Computed values

ordered Ga0.75Al0.25N (P-43m), Ho atom occupying a Ga lattice site (Ho_Ga), in the growth that favours it most by r2SCAN with HSE06 band edges => defect formation enthalpy with the Fermi energy at midgap 1.92 eV
Li2Mg2S3O12 (Pbcn), C atom occupying an O lattice site (C_O), site 8d at 0.18 0.17 0.74 by r2SCAN with HSE06 band edges (remark: further charges may be stable) => zero-phonon line for electron capture in charge state +1 4.20 eV, dFC (electron capture, initial charge state +1) 1.51 eV, mean phonon energy ħω for electron capture at q = +1 85 meV, classical ΔEb for nonradiative electron capture at charge +1 1.19 eV, photoluminescence peak energy for radiative recombination of a conduction-band electron with the defect in charge state +1 2.69 eV, PL FWHM (300 K, electron capture, initial charge +1) 0.88 eV